## TaPd7 [Fm-3m]
PBEsol+DMFT results
largest lasting moment of a d shell in the paramagnet: 0.052 μB
largest instantaneous moment of a d shell: 0.718 μB
mass enhancement of the quasiparticles: 1.064